First-principles data

Hf2AlH [I4/mcm] by r²SCAN -> atomic volume 15.5 Å^3/atom
Mo2(OH)Cl5 [Pm, no. 6] by r2SCAN+rVV10 -> magnetic moment per atom 0.00 Bohr magnetons per atom
ordered Bi2Te1.25S1.75 [R3m, no. 160] by PBE -> density 6.61 g/cm3, energy relative to competing phases 9 meV/atom, cohesive energy E_c 3.00 eV/atom
HgPt(CN)2 [Pmn2_1, no. 31] by r2SCAN+rVV10 -> magnetic moment per atom 0.00 Bohr magnetons per atom